DFT results

crystal	symmetry	case	theory	work of adhesion to Zn(0001) by r2SCAN+rVV10 [J/m²]	wetting ratio with Zn(0001) by r2SCAN+rVV10
ZrWSi	P-62m	partner: Zn(0001)	r2SCAN+rVV10	3.33	2.79